DFT results

formula	space group	theory	result
TlCu2S2	I4/mmm	DFT-r2SCAN	PDOS(E_F) of thallium 6s orbitals per eV per atom of Tl 0.068; PDOS(E_F) of thallium 6p orbitals per eV per atom of Tl 0.058; PDOS(E_F) of copper 3d orbitals per eV per atom of Cu 0.50; PDOS(E_F) of sulfur 3p orbitals per eV per atom of S 0.68
Nb3Ni3Rh2	Pmmm, orthorhombic	DFT-r2SCAN	PDOS(E_F) of niobium 4d orbitals per eV per atom of Nb 0.87; PDOS(E_F) of nickel 3d orbitals per eV per atom of Ni 0.71; PDOS(E_F) of rhodium 4d orbitals per eV per atom of Rh 0.59